Simulation summary

r2SCAN+U+rVV10 predicts that trigonal FeZrI$_6$ in P$\bar{3}$1m, trigonal has an average Bader charge of Fe of 1.02 e, an average Bader charge of Zr of 2.02 e and an average Bader charge of I of -0.51 e.
r²SCAN gives cubic ScCo$_4$Cu in F$\bar{4}$3m, cubic an average Bader charge of Sc of 1.55 e, an average Bader charge of Co of -0.34 e and an average Bader charge of Cu of -0.17 e.
r2SCAN+U gives tetragonal PaUO$_4$ in I4$_1$/amd, tetragonal an average Bader charge of Pa of 2.87 e, an average Bader charge of U of 2.40 e and an average Bader charge of O of -1.32 e.
r²SCAN gives tetragonal MgAuZn$_2$ in I$\bar{4}$m2, tetragonal an average Bader charge of Mg of 1.61 e, an average Bader charge of Au of -1.49 e and an average Bader charge of Zn of -0.06 e.
r²SCAN gives monoclinic V$_4$Rh$_3$Pt$_2$ in C2/m, monoclinic an average Bader charge of V of 1.14 e, an average Bader charge of Rh of -0.72 e and an average Bader charge of Pt of -1.18 e.
r²SCAN gives Bi6TeO12 in R-3 an average Bader charge of Bi of 1.96 e, an average Bader charge of Te of 3.42 e and an average Bader charge of O of -1.27 e.
r2SCAN+rVV10 gives monoclinic La$_4$RuSe$_3$ in P2/c, monoclinic an average Bader charge of La of 1.52 e, an average Bader charge of Ru of -1.92 e and an average Bader charge of Se of -1.38 e.
r²SCAN gives Sr2Ir2Zn in Immm an average Bader charge of Sr of 1.30 e, an average Bader charge of Ir of -1.31 e and an average Bader charge of Zn of 0.02 e.
r2SCAN+rVV10 predicts that trigonal Fr$_2$SnAs$_2$S$_6$ in P$\bar{3}$m1, trigonal has an average Bader charge of Fr of 0.83 e, an average Bader charge of Sn of 1.67 e, an average Bader charge of As of 0.83 e and an average Bader charge of S of -0.83 e.
r2SCAN+rVV10 predicts that monoclinic BaCuPaSe$_4$ in P2$_1$/m, monoclinic has an average Bader charge of Ba of 1.47 e, an average Bader charge of Cu of 0.34 e, an average Bader charge of Pa of 2.14 e and an average Bader charge of Se of -0.99 e.
r²SCAN gives monoclinic Ba$_2$Ca(PO$_4$)$_2$ in C2/m, monoclinic an average Bader charge of Ba of 1.67 e, an average Bader charge of Ca of 1.66 e, an average Bader charge of P of 3.85 e and an average Bader charge of O of -1.59 e.
r2SCAN+U gives cubic Cs$_2$KUBr$_6$ in Fm$\bar{3}$m, cubic an average Bader charge of Cs of 0.90 e, an average Bader charge of K of 0.83 e, an average Bader charge of U of 2.01 e and an average Bader charge of Br of -0.77 e.
r2SCAN+rVV10 predicts that Rb2SrCeS4 in P2/m has an average Bader charge of Rb of 0.80 e, an average Bader charge of Sr of 1.52 e, an average Bader charge of Ce of 1.98 e and an average Bader charge of S of -1.27 e.
r2SCAN+U gives orthorhombic Zn$_3$Fe$_2$O$_7$ in Cmc2$_1$, orthorhombic an average Bader charge of Zn of 1.37 e, an average Bader charge of Fe of 1.96 e and an average Bader charge of O of -1.15 e.
r²SCAN gives La2Ag3 in Cmcm an average Bader charge of La of 1.32 e and an average Bader charge of Ag of -0.88 e.
r²SCAN gives trigonal SrHfTeO$_6$ in P$\bar{3}$1c, trigonal an average Bader charge of Sr of 1.72 e, an average Bader charge of Hf of 2.71 e, an average Bader charge of Te of 3.43 e and an average Bader charge of O of -1.31 e.
r2SCAN+rVV10 predicts that K2TiSeS2 in Cmcm has an average Bader charge of K of 0.83 e, an average Bader charge of Ti of 1.79 e, an average Bader charge of Se of -1.12 e and an average Bader charge of S of -1.16 e.
r²SCAN gives orthorhombic AmPt in Cmcm, orthorhombic an average Bader charge of Am of 1.26 e and an average Bader charge of Pt of -1.26 e.
r²SCAN predicts that orthorhombic MgZr$_2$O$_5$ in Cmcm, orthorhombic has an average Bader charge of Mg of 1.77 e, an average Bader charge of Zr of 2.66 e and an average Bader charge of O of -1.42 e.
r²SCAN gives monoclinic Sc$_3$MgO in Cm, monoclinic an average Bader charge of Sc of 0.63 e and an average Bader charge of O of -1.53 e.
r2SCAN+rVV10 predicts that orthorhombic Fr$_3$MoS$_4$ in Pmmn, orthorhombic has an average Bader charge of Fr of 0.82 e, an average Bader charge of Mo of 1.50 e and an average Bader charge of S of -0.99 e.
r2SCAN+rVV10 gives As2TeSe6 in C2/m an average Bader charge of As of 0.63 e, an average Bader charge of Te of 0.88 e and an average Bader charge of Se of -0.36 e.
r²SCAN predicts that Ag2P2O7 in C2/c has an average Bader charge of Ag of 1.15 e, an average Bader charge of P of 3.85 e and an average Bader charge of O of -1.43 e.
r²SCAN gives orthorhombic ScPt in Pnma, orthorhombic an average Bader charge of Sc of 1.66 e and an average Bader charge of Pt of -1.66 e.
r2SCAN+rVV10 gives triclinic C$_{32}$H$_{28}$Br$_2$N$_8$O$_2$ in P$\bar{1}$, triclinic an average Bader charge of C of 0.23 e, an average Bader charge of H of 0.12 e, an average Bader charge of O of -0.76 e, an average Bader charge of N of -1.11 e and an average Bader charge of Br of -0.09 e.
r²SCAN predicts that monoclinic La$_6$PdAu$_2$ in P2$_1$/c, monoclinic has an average Bader charge of La of 0.93 e, an average Bader charge of Pd of -1.62 e and an average Bader charge of Au of -1.98 e.
r2SCAN+rVV10 predicts that tetragonal VTe in P4/nmm, tetragonal has an average Bader charge of V of 0.81 e and an average Bader charge of Te of -0.81 e.
r²SCAN predicts that monoclinic LiAg$_3$Ir$_2$O$_6$ in C2/m, monoclinic has an average Bader charge of Li of 0.91 e, an average Bader charge of Ag of 0.51 e, an average Bader charge of Ir of 1.78 e and an average Bader charge of O of -1.00 e.
r2SCAN+rVV10 gives monoclinic Ca$_2$InBiSb in P2$_1$/m, monoclinic an average Bader charge of Ca of 1.40 e, an average Bader charge of In of -0.11 e, an average Bader charge of Bi of -0.97 e and an average Bader charge of Sb of -1.72 e.
r2SCAN+rVV10 predicts that monoclinic C$_7$H$_{11}$N$_3$O$_4$ in P2$_1$, monoclinic has an average Bader charge of C of 0.56 e, an average Bader charge of H of 0.11 e, an average Bader charge of O of -1.16 e and an average Bader charge of N of -0.16 e.
r2SCAN+rVV10 predicts that triclinic C$_{14}$H$_{14}$Mn$_2$NO$_8$P in P$\bar{1}$, triclinic has an average Bader charge of N of -1.50 e, an average Bader charge of H of 0.03 e, an average Bader charge of Mn of 0.88 e, an average Bader charge of C of 0.59 e, an average Bader charge of P of 0.77 e and an average Bader charge of O of -1.20 e.
r2SCAN+U gives BiFePaO6 in Cmm2 an average Bader charge of Bi of 2.31 e, an average Bader charge of Fe of 1.96 e, an average Bader charge of Pa of 2.99 e and an average Bader charge of O of -1.21 e.